According to DFT (r2SCAN), Zr8VSn2 (Immm) has a resistivity–mean free path product along the worst axis of 29.0 ×10⁻¹⁶ Ω m² and a degree of spin polarization of the current of 1 %.

According to r²SCAN+rVV10, C5H7N2O3PZn (#14) has an elastic shear modulus of 9.5 GPa, a Young's modulus of 24.3 GPa, a Poisson coefficient of 0.29, a ρ_calc of 2.17 g/cm³, a modulus of hydrostatic compression of 18.8 GPa and a universal anisotropy of 0.74.

At the DFT (r2SCAN) level, AsGaSiTe (#156) shows an electronic band gap at the r2SCAN level without SOC of 0.51 eV.

At the r²SCAN+U level, CrF6TlZn (#149) shows a site-projected magnetic moment of Cr of 2.42 μB.